Relaxed structures from a DFT study of NO adsorbed on bare hexagonal La2O3(0001)

They can include metastable forms and reference structures, such as a clean host or a free molecule. Learned potentials proposed many of the starting structures, and made any amorphous part.

A slab (La36NO55, net moment 1 μB), relaxed in r2SCAN+rVV10 with the first 45 atoms held:
92
Lattice="11.7859 0 0 -5.893 10.2069 0 0 0 27" pbc="T T F"
O 1.963 1.134 5
O 5.891 1.134 5
O 9.82 1.134 5
O -0.001 4.536 5
O 3.927 4.536 5
O 7.856 4.536 5
O -1.966 7.938 5
O 1.963 7.938 5
O 5.891 7.938 5
La -0.001 2.267 5.603
La 3.928 2.267 5.603
La 7.856 2.267 5.603
La -1.965 5.67 5.603
La 1.963 5.67 5.603
La 5.892 5.67 5.603
La -3.93 9.072 5.603
La -0.001 9.072 5.603
La 3.928 9.072 5.603
O 3.926 0 7.106
O 7.855 0 7.106
O 11.784 0 7.106
O 1.962 3.402 7.106
O 5.891 3.402 7.106
O 9.819 3.402 7.106
O -0.002 6.805 7.106
O 3.926 6.805 7.106
O 7.855 6.805 7.106
La 1.96 1.131 8.585
La 5.888 1.131 8.585
La 9.817 1.131 8.585
La -0.005 4.533 8.585
La 3.924 4.533 8.585
La 7.853 4.533 8.585
La -1.969 7.936 8.585
La 1.96 7.936 8.585
La 5.888 7.936 8.585
O -0.004 2.265 9.241
O 3.924 2.265 9.241
O 7.853 2.265 9.241
O -1.968 5.668 9.241
O 1.96 5.668 9.241
O 5.889 5.668 9.241
O -3.933 9.07 9.241
O -0.004 9.07 9.241
O 3.924 9.07 9.241
O 1.962 1.13 11.023
O 5.884 1.126 11.031
O 9.82 1.137 11.015
O -0.003 4.533 11.026
O 3.922 4.533 11.03
O 7.855 4.534 11.023
O -1.967 7.941 11.027
O 1.958 7.934 11.035
O 5.888 7.935 11.03
La -0.003 2.261 11.682
La 3.923 2.264 11.682
La 7.854 2.263 11.684
La -1.969 5.671 11.685
La 1.955 5.664 11.679
La 5.895 5.664 11.677
La -3.934 9.07 11.688
La -0.005 9.069 11.688
La 3.925 9.083 11.677
O 7.879 0.021 13.143
O 11.772 0.007 13.149
O 1.96 3.382 13.164
O 5.896 3.396 13.159
O 9.816 3.402 13.168
O -0.015 6.787 13.157
O 3.933 6.805 13.171
O 7.852 6.795 13.159
O -1.99 10.204 13.18
La 1.974 7.927 14.644
La 5.852 7.913 14.639
La 5.891 1.14 14.669
La 9.818 1.133 14.668
La 1.968 1.156 14.673
La -0.009 4.536 14.663
La 3.925 4.535 14.657
La 7.856 4.537 14.667
La -1.953 7.94 14.69
O 0.037 9.07 15.207
O 0.001 2.269 15.267
O 3.93 2.284 15.259
O 7.852 2.268 15.272
O -1.966 5.676 15.271
O 1.959 5.663 15.255
O 5.886 5.662 15.267
O -3.998 9.06 15.265
O 3.92 9.071 15.264
N -2.53 9.457 16.935
O -3.06 9.614 17.953

A slab (La36NO55, net moment 1 μB), relaxed in r2SCAN+rVV10 with the first 45 atoms held:
92
Lattice="11.7859 0 0 -5.893 10.2069 0 0 0 27" pbc="T T F"
O 1.963 1.134 5
O 5.891 1.134 5
O 9.82 1.134 5
O -0.001 4.536 5
O 3.927 4.536 5
O 7.856 4.536 5
O -1.966 7.938 5
O 1.963 7.938 5
O 5.891 7.938 5
La -0.001 2.267 5.603
La 3.928 2.267 5.603
La 7.856 2.267 5.603
La -1.965 5.67 5.603
La 1.963 5.67 5.603
La 5.892 5.67 5.603
La -3.93 9.072 5.603
La -0.001 9.072 5.603
La 3.928 9.072 5.603
O 3.926 0 7.106
O 7.855 0 7.106
O 11.784 0 7.106
O 1.962 3.402 7.106
O 5.891 3.402 7.106
O 9.819 3.402 7.106
O -0.002 6.805 7.106
O 3.926 6.805 7.106
O 7.855 6.805 7.106
La 1.96 1.131 8.585
La 5.888 1.131 8.585
La 9.817 1.131 8.585
La -0.005 4.533 8.585
La 3.924 4.533 8.585
La 7.853 4.533 8.585
La -1.969 7.936 8.585
La 1.96 7.936 8.585
La 5.888 7.936 8.585
O -0.004 2.265 9.241
O 3.924 2.265 9.241
O 7.853 2.265 9.241
O -1.968 5.668 9.241
O 1.96 5.668 9.241
O 5.889 5.668 9.241
O -3.933 9.07 9.241
O -0.004 9.07 9.241
O 3.924 9.07 9.241
O 1.954 1.13 11.015
O 5.891 1.13 11.035
O 9.817 1.133 11.026
O -0.004 4.537 11.023
O 3.926 4.533 11.03
O 7.854 4.531 11.031
O -1.962 7.934 11.031
O 1.955 7.934 11.028
O 5.888 7.938 11.022
La -0.002 2.269 11.683
La 3.912 2.259 11.676
La 7.859 2.262 11.679
La -1.966 5.667 11.682
La 1.96 5.666 11.688
La 5.889 5.676 11.676
La -3.931 9.072 11.684
La -0.003 9.07 11.688
La 3.921 9.068 11.685
O 3.892 0.008 13.143
O 1.956 3.384 13.148
O -1.952 3.408 13.164
O 5.881 3.406 13.171
O 0.007 6.783 13.182
O 3.933 6.806 13.159
O 7.851 6.81 13.158
O 1.978 10.2 13.158
O 5.886 10.202 13.169
La 5.889 1.148 14.644
La 3.965 4.512 14.638
La 1.958 1.132 14.668
La 9.818 1.126 14.663
La -0.03 4.529 14.674
La 7.851 4.534 14.656
La -1.977 7.934 14.67
La 1.948 7.949 14.691
La 5.884 7.937 14.668
O -0.025 9.107 15.209
O -0.01 2.269 15.269
O 3.925 2.261 15.264
O 7.858 2.266 15.254
O 2.005 5.614 15.262
O -1.99 5.663 15.257
O 5.896 5.669 15.268
O -3.935 9.068 15.272
O 3.915 9.068 15.272
N 0.889 6.66 16.902
O 0.989 6.107 17.915

A slab (La36NO55, net moment 1 μB), relaxed in r2SCAN+rVV10 with the first 45 atoms held:
92
Lattice="11.7859 0 0 -5.893 10.2069 0 0 0 27" pbc="T T F"
O 1.963 1.134 5
O 5.891 1.134 5
O 9.82 1.134 5
O -0.001 4.536 5
O 3.927 4.536 5
O 7.856 4.536 5
O -1.966 7.938 5
O 1.963 7.938 5
O 5.891 7.938 5
La -0.001 2.267 5.603
La 3.928 2.267 5.603
La 7.856 2.267 5.603
La -1.965 5.67 5.603
La 1.963 5.67 5.603
La 5.892 5.67 5.603
La -3.93 9.072 5.603
La -0.001 9.072 5.603
La 3.928 9.072 5.603
O 3.926 0 7.106
O 7.855 0 7.106
O 11.784 0 7.106
O 1.962 3.402 7.106
O 5.891 3.402 7.106
O 9.819 3.402 7.106
O -0.002 6.805 7.106
O 3.926 6.805 7.106
O 7.855 6.805 7.106
La 1.96 1.131 8.585
La 5.888 1.131 8.585
La 9.817 1.131 8.585
La -0.005 4.533 8.585
La 3.924 4.533 8.585
La 7.853 4.533 8.585
La -1.969 7.936 8.585
La 1.96 7.936 8.585
La 5.888 7.936 8.585
O -0.004 2.265 9.241
O 3.924 2.265 9.241
O 7.853 2.265 9.241
O -1.968 5.668 9.241
O 1.96 5.668 9.241
O 5.889 5.668 9.241
O -3.933 9.07 9.241
O -0.004 9.07 9.241
O 3.924 9.07 9.241
O 1.958 1.129 11.035
O 5.888 1.13 11.03
O 9.819 1.136 11.027
O -0.009 4.528 11.03
O 3.927 4.539 11.015
O 7.855 4.532 11.023
O -1.971 7.936 11.031
O 1.962 7.936 11.023
O 5.89 7.935 11.026
La -0.005 2.264 11.689
La 3.924 2.279 11.676
La 7.852 2.265 11.688
La -1.97 5.666 11.682
La 1.96 5.665 11.684
La 5.89 5.664 11.682
La -3.939 9.066 11.679
La 0.002 9.066 11.677
La 3.924 9.074 11.685
O 1.986 3.422 13.143
O 5.878 3.411 13.149
O 3.933 0.001 13.171
O 9.796 3.399 13.181
O 0.003 6.798 13.158
O 3.924 6.804 13.168
O 7.852 6.783 13.163
O 1.959 10.196 13.159
O 5.877 10.19 13.157
La 1.975 1.122 14.644
La 5.851 1.107 14.638
La 9.834 1.135 14.692
La -0.002 4.542 14.67
La 3.926 4.535 14.668
La 7.861 4.558 14.674
La -1.968 7.937 14.657
La 1.963 7.939 14.667
La 5.884 7.938 14.663
O 0.037 2.265 15.209
O 3.92 2.266 15.264
O 7.786 2.254 15.263
O -1.963 5.687 15.258
O 1.959 5.67 15.271
O 5.894 5.671 15.269
O -3.934 9.065 15.254
O -0.007 9.063 15.267
O 3.927 9.079 15.272
N 9.25 2.674 16.919
O 8.717 2.857 17.931

A slab (La36NO55, net moment 1 μB), relaxed in r2SCAN+rVV10 with the first 45 atoms held:
92
Lattice="11.7859 0 0 -5.893 10.2069 0 0 0 27" pbc="T T F"
O 1.963 1.134 5
O 5.891 1.134 5
O 9.82 1.134 5
O -0.001 4.536 5
O 3.927 4.536 5
O 7.856 4.536 5
O -1.966 7.938 5
O 1.963 7.938 5
O 5.891 7.938 5
La -0.001 2.267 5.603
La 3.928 2.267 5.603
La 7.856 2.267 5.603
La -1.965 5.67 5.603
La 1.963 5.67 5.603
La 5.892 5.67 5.603
La -3.93 9.072 5.603
La -0.001 9.072 5.603
La 3.928 9.072 5.603
O 3.926 0 7.106
O 7.855 0 7.106
O 11.784 0 7.106
O 1.962 3.402 7.106
O 5.891 3.402 7.106
O 9.819 3.402 7.106
O -0.002 6.805 7.106
O 3.926 6.805 7.106
O 7.855 6.805 7.106
La 1.96 1.131 8.585
La 5.888 1.131 8.585
La 9.817 1.131 8.585
La -0.005 4.533 8.585
La 3.924 4.533 8.585
La 7.853 4.533 8.585
La -1.969 7.936 8.585
La 1.96 7.936 8.585
La 5.888 7.936 8.585
O -0.004 2.265 9.241
O 3.924 2.265 9.241
O 7.853 2.265 9.241
O -1.968 5.668 9.241
O 1.96 5.668 9.241
O 5.889 5.668 9.241
O -3.933 9.07 9.241
O -0.004 9.07 9.241
O 3.924 9.07 9.241
O 1.961 1.13 11.031
O 5.891 1.129 11.036
O 9.815 1.136 11.028
O -0.006 4.532 11.023
O 3.922 4.539 11.015
O 7.858 4.528 11.031
O -1.966 7.936 11.031
O 1.958 7.935 11.027
O 5.887 7.936 11.022
La -0.004 2.266 11.688
La 3.924 2.279 11.676
La 7.854 2.264 11.688
La -1.967 5.666 11.682
La 1.958 5.663 11.682
La 5.888 5.665 11.684
La -3.94 9.066 11.676
La 0.001 9.067 11.679
La 3.925 9.074 11.685
O 1.97 3.411 13.149
O 5.862 3.424 13.142
O 3.915 0.001 13.172
O -1.945 3.399 13.18
O -0.004 6.783 13.164
O 3.925 6.805 13.168
O 7.844 6.798 13.159
O 1.971 10.19 13.158
O 5.889 10.196 13.16
La 1.999 1.106 14.636
La 5.874 1.122 14.643
La 9.799 1.135 14.69
La 3.923 4.535 14.667
La 7.849 4.542 14.669
La -0.013 4.558 14.674
La -1.97 7.936 14.655
La 1.964 7.938 14.662
La 5.885 7.939 14.667
O 7.81 2.265 15.205
O 0.064 2.253 15.263
O 3.928 2.266 15.264
O -1.975 5.688 15.257
O 1.954 5.671 15.267
O 5.889 5.67 15.272
O -3.931 9.064 15.267
O -0.003 9.065 15.254
O 3.921 9.079 15.272
N -1.396 2.682 16.912
O -0.861 2.88 17.92

A slab (La36NO55, net moment 1 μB), relaxed in r2SCAN+rVV10 with the first 45 atoms held:
92
Lattice="11.7859 0 0 -5.893 10.2069 0 0 0 27" pbc="T T F"
O 1.963 1.134 5
O 5.891 1.134 5
O 9.82 1.134 5
O -0.001 4.536 5
O 3.927 4.536 5
O 7.856 4.536 5
O -1.966 7.938 5
O 1.963 7.938 5
O 5.891 7.938 5
La -0.001 2.267 5.603
La 3.928 2.267 5.603
La 7.856 2.267 5.603
La -1.965 5.67 5.603
La 1.963 5.67 5.603
La 5.892 5.67 5.603
La -3.93 9.072 5.603
La -0.001 9.072 5.603
La 3.928 9.072 5.603
O 3.926 0 7.106
O 7.855 0 7.106
O 11.784 0 7.106
O 1.962 3.402 7.106
O 5.891 3.402 7.106
O 9.819 3.402 7.106
O -0.002 6.805 7.106
O 3.926 6.805 7.106
O 7.855 6.805 7.106
La 1.96 1.131 8.585
La 5.888 1.131 8.585
La 9.817 1.131 8.585
La -0.005 4.533 8.585
La 3.924 4.533 8.585
La 7.853 4.533 8.585
La -1.969 7.936 8.585
La 1.96 7.936 8.585
La 5.888 7.936 8.585
O -0.004 2.265 9.241
O 3.924 2.265 9.241
O 7.853 2.265 9.241
O -1.968 5.668 9.241
O 1.96 5.668 9.241
O 5.889 5.668 9.241
O -3.933 9.07 9.241
O -0.004 9.07 9.241
O 3.924 9.07 9.241
O 1.955 1.13 11.028
O 5.888 1.133 11.023
O 9.824 1.13 11.031
O -0.001 4.532 11.035
O 3.924 4.535 11.026
O 7.847 4.532 11.015
O -1.967 7.936 11.03
O 1.962 7.934 11.032
O 5.889 7.939 11.024
La -0.003 2.265 11.688
La 3.921 2.263 11.686
La 7.855 2.267 11.684
La -1.98 5.661 11.676
La 1.965 5.665 11.679
La 5.892 5.671 11.682
La -3.933 9.069 11.688
La -0.004 9.078 11.677
La 3.926 9.07 11.682
O 9.785 3.41 13.144
O 7.849 6.786 13.149
O 3.933 0.001 13.158
O 7.852 0.006 13.159
O 1.977 3.396 13.158
O 5.886 3.398 13.169
O -0.012 6.807 13.171
O 3.941 6.81 13.166
O 5.899 10.186 13.182
La -0.004 4.55 14.645
La -1.928 7.914 14.639
La 1.947 1.145 14.691
La 5.884 1.132 14.668
La 9.809 1.13 14.67
La 3.925 4.529 14.663
La 7.851 4.534 14.668
La 1.959 7.936 14.657
La 5.862 7.93 14.674
O -0.025 2.301 15.211
O 3.915 2.263 15.273
O 7.85 2.264 15.272
O -1.967 5.664 15.265
O 1.965 5.669 15.255
O 5.883 5.671 15.27
O -3.889 9.018 15.262
O 0.002 9.071 15.268
O 3.904 9.065 15.259
N -4.985 10.071 16.918
O -4.872 9.52 17.931

A slab (La36NO55, net moment 1 μB), relaxed in r2SCAN+rVV10 with the first 45 atoms held:
92
Lattice="11.7859 0 0 -5.893 10.2069 0 0 0 27" pbc="T T F"
O 1.963 1.134 5
O 5.891 1.134 5
O 9.82 1.134 5
O -0.001 4.536 5
O 3.927 4.536 5
O 7.856 4.536 5
O -1.966 7.938 5
O 1.963 7.938 5
O 5.891 7.938 5
La -0.001 2.267 5.603
La 3.928 2.267 5.603
La 7.856 2.267 5.603
La -1.965 5.67 5.603
La 1.963 5.67 5.603
La 5.892 5.67 5.603
La -3.93 9.072 5.603
La -0.001 9.072 5.603
La 3.928 9.072 5.603
O 3.926 0 7.106
O 7.855 0 7.106
O 11.784 0 7.106
O 1.962 3.402 7.106
O 5.891 3.402 7.106
O 9.819 3.402 7.106
O -0.002 6.805 7.106
O 3.926 6.805 7.106
O 7.855 6.805 7.106
La 1.96 1.131 8.585
La 5.888 1.131 8.585
La 9.817 1.131 8.585
La -0.005 4.533 8.585
La 3.924 4.533 8.585
La 7.853 4.533 8.585
La -1.969 7.936 8.585
La 1.96 7.936 8.585
La 5.888 7.936 8.585
O -0.004 2.265 9.241
O 3.924 2.265 9.241
O 7.853 2.265 9.241
O -1.968 5.668 9.241
O 1.96 5.668 9.241
O 5.889 5.668 9.241
O -3.933 9.07 9.241
O -0.004 9.07 9.241
O 3.924 9.07 9.241
O 1.959 1.13 11.03
O 5.89 1.136 11.028
O 9.815 1.129 11.035
O -0.002 4.539 11.015
O 3.926 4.532 11.023
O 7.849 4.528 11.03
O -1.967 7.936 11.023
O 1.961 7.935 11.026
O 5.886 7.936 11.031
La -0.004 2.278 11.677
La 3.923 2.266 11.688
La 7.852 2.264 11.688
La -1.968 5.665 11.684
La 1.961 5.664 11.682
La 5.887 5.666 11.682
La -3.927 9.066 11.677
La -0.005 9.073 11.685
La 3.919 9.067 11.679
O -1.943 3.422 13.144
O 1.949 3.41 13.149
O 0.003 0 13.171
O 5.868 3.4 13.179
O -3.926 6.799 13.159
O -0.005 6.804 13.168
O 3.924 6.785 13.164
O -1.97 10.197 13.16
O 1.951 10.189 13.158
La 1.923 1.108 14.639
La 9.831 1.123 14.645
La 5.904 1.135 14.691
La -0.003 4.535 14.667
La 7.856 4.542 14.669
La 3.932 4.559 14.673
La -1.966 7.939 14.667
La 1.956 7.938 14.663
La 5.89 7.937 14.658
O 7.892 2.266 15.21
O -0.008 2.266 15.264
O 3.86 2.256 15.264
O -1.969 5.67 15.271
O 1.966 5.671 15.269
O 5.894 5.685 15.259
O -3.935 9.064 15.267
O -0.002 9.078 15.272
O 3.923 9.065 15.256
N 5.311 2.634 16.949
O 4.77 2.75 17.967
